Computed values

With r2SCAN+rVV10, we obtain for glassy Se$_{0.27}$Te$_{0.27}$Ag$_{0.23}$Sb$_{0.23}$ (remark: a learned potential made the glass; this method failed its lab check; its conductivities tend to be low) an Allen–Feldman κ at 100 K of 0.162 W/m·K, an Allen–Feldman κ at 150 K of 0.170 W/m·K, an Allen–Feldman κ at 200 K of 0.173 W/m·K, an Allen–Feldman κ at 250 K of 0.175 W/m·K, an Allen–Feldman κ at 400 K of 0.176 W/m·K and an Allen–Feldman κ at 500 K of 0.176 W/m·K.